Task: estimate the r²SCAN+rVV10 on rescaled r²SCAN geometries result for He(i) migration in NiAl (nickel monoaluminide) (space group Pm-3m) (remark: not checked against measurements).
Answer: classical energy barrier to three-dimensional migration (no ZPE) 0.05 eV and 3D diffusion barrier with r2SCAN zero-point correction 0.01 eV

Task: estimate the r²SCAN result for He(i) migration in NbAl3 (niobium trialuminide) (space group I4/mmm) (remark: not checked against measurements; one hop wasn't confirmed by a DFT saddle, so a barrier may be higher).
Answer: classical energy barrier to three-dimensional migration (no ZPE) 1.32 eV and ZPE-corrected migration barrier for 3D diffusion 1.31 eV

Q: What does PBEsol on rescaled r²SCAN geometries give for F(i) migration in HfC (hafnium monocarbide) (space group Fm-3m) (in its equilibrium configuration F kicks out a host C atom and occupies its site) (remark: not checked against measurements; reaching this path from the most stable site may cost more)?
A: The classical energy barrier to three-dimensional migration (no ZPE) is 2.91 eV and the 3D diffusion barrier with r2SCAN zero-point correction is 2.93 eV.

Task: estimate the r²SCAN+rVV10 on rescaled r²SCAN geometries result for Ar(i) migration in TaC (tantalum monocarbide) (space group Fm-3m) (in its equilibrium configuration Ar kicks out a host C atom and occupies its site) (remark: not checked against measurements; the small cell strains the interstitial, raising its energy; the small cell strains the saddle, raising its energy; a lower path may have been missed).
Answer: classical energy barrier to three-dimensional migration (no ZPE) 3.49 eV and 3D diffusion barrier with r2SCAN zero-point correction 3.50 eV

Task: estimate the r²SCAN+rVV10 on rescaled r²SCAN geometries result for S migration by the interstitial mechanism in ZrSi2 (space group Cmcm) (at rest S takes a site of Si and pushes that atom out) (remark: not checked against measurements).
Answer: classical energy barrier to three-dimensional migration (no ZPE) 2.32 eV and 3D diffusion barrier with r2SCAN zero-point correction 2.33 eV

Task: estimate the r²SCAN+rVV10 on rescaled r²SCAN geometries result for He migration by the interstitial mechanism in Ni3Al (space group Pm-3m) (remark: not checked against measurements; run without spin, though r2SCAN would give the crystal moments).
Answer: classical energy barrier to three-dimensional migration (no ZPE) 0.70 eV and 3D diffusion barrier with r2SCAN zero-point correction 0.71 eV

Task: estimate the r²SCAN result for I(i) migration in TiC (titanium monocarbide) (space group Fm-3m) (in its equilibrium configuration I kicks out a host C atom and occupies its site) (remark: not checked against measurements; the small cell strains the interstitial, raising its energy; the small cell strains the saddle, raising its energy; a lower path may have been missed).
Answer: classical energy barrier to three-dimensional migration (no ZPE) 5.75 eV and ZPE-corrected migration barrier for 3D diffusion 5.74 eV

Task: estimate the r²SCAN result for B(i) migration in Au (gold) (space group Fm-3m) (remark: this method missed its lab check on diffusivities).
Answer: classical energy barrier to three-dimensional migration (no ZPE) 0.63 eV and ZPE-corrected migration barrier for 3D diffusion 0.61 eV

Task: estimate the PBEsol on rescaled RPBE geometries result for S(i) migration in Co (cobalt) (space group P63/mmc) (FM) (remark: not checked against measurements).
Answer: classical energy barrier to three-dimensional migration (no ZPE) 0.85 eV and energy barrier to diffusion in 3D with zero-point vibrational energy from RPBE 0.85 eV

Q: What does r²SCAN+rVV10 on rescaled r²SCAN geometries give for P(i) migration in Ni2Si (dinickel silicide) (space group Pnma) (in its equilibrium configuration P kicks out a host Si atom and occupies its site) (remark: not checked against measurements; the lowest interstitial has a host atom off its site, which may take a high barrier to reach; in the undisturbed crystal it would dissolve less, bind to vacancies more strongly and perhaps move faster; the small cell strains the saddle, raising its energy; reaching this path from the most stable site may cost more)?
A: The classical energy barrier to three-dimensional migration (no ZPE) is 1.07 eV and the 3D diffusion barrier with r2SCAN zero-point correction is 1.06 eV.

Task: estimate the r²SCAN+rVV10 on rescaled r²SCAN geometries result for F(i) migration in TaB2 (tantalum diboride) (space group P6/mmm) (remark: not checked against measurements; the real crystal is probably full of vacancies, unlike this ideal one).
Answer: classical energy barrier to three-dimensional migration (no ZPE) 1.15 eV and 3D diffusion barrier with r2SCAN zero-point correction 1.13 eV

Q: What does RPBE on rescaled r²SCAN geometries give for Ar(i) migration in OsAl (space group Pm-3m) (remark: not checked against measurements; the small cell strains the interstitial, raising its energy; the small cell strains the saddle, raising its energy)?
A: The classical energy barrier to three-dimensional migration (no ZPE) is 0.52 eV and the 3D diffusion barrier with r2SCAN zero-point correction is 0.51 eV.

Q: What does r²SCAN give for P(i) migration in Ru2Al3 (space group I4/mmm) (remark: not checked against measurements)?
A: The classical energy barrier to three-dimensional migration (no ZPE) is 2.41 eV and the ZPE-corrected migration barrier for 3D diffusion is 2.39 eV.

Task: estimate the RPBE on rescaled r²SCAN geometries result for F(i) migration in WC (tungsten carbide) (space group P-6m2) (the diffusing fluorine pushes a host carbon atom off its site and takes its place along the way) (remark: not checked against measurements; a lower path may have been missed).
Answer: classical energy barrier to three-dimensional migration (no ZPE) 3.26 eV and 3D diffusion barrier with r2SCAN zero-point correction 3.21 eV

Task: estimate the r²SCAN result for Cl migration by the interstitial mechanism in TiAlN2 (space group I41/amd) (at rest Cl takes a site of N and pushes that atom out) (remark: not checked against measurements; the small cell strains the interstitial, raising its energy; the small cell strains the saddle, raising its energy; a lower path may have been missed).
Answer: classical energy barrier to three-dimensional migration (no ZPE) 3.95 eV and ZPE-corrected migration barrier for 3D diffusion 3.94 eV

Task: estimate the RPBE on rescaled r²SCAN geometries result for S(i) migration in Ta (tantalum metal) (space group Im-3m) (remark: not checked against measurements).
Answer: classical energy barrier to three-dimensional migration (no ZPE) 1.13 eV and 3D diffusion barrier with r2SCAN zero-point correction 1.10 eV